{"formula": "La2O2Te", "sg": "I4/mmm", "case": "at 600 K", "xc": "r²SCAN", "lattice thermal conductivity (a) [W/(m K)]": 4.4, "lattice thermal conductivity (b) [W/(m K)]": 4.4, "lattice thermal conductivity (c) [W/(m K)]": 1.8}
{"formula": "Sr₄RuO₆", "sg": "R3̄c, rhombohedral", "case": "T = 600 K", "xc": "r²SCAN", "lattice thermal conductivity (a) [W/(m K)]": 2.2, "lattice thermal conductivity (b) [W/(m K)]": 2.2, "lattice thermal conductivity (c) [W/(m K)]": 2.7}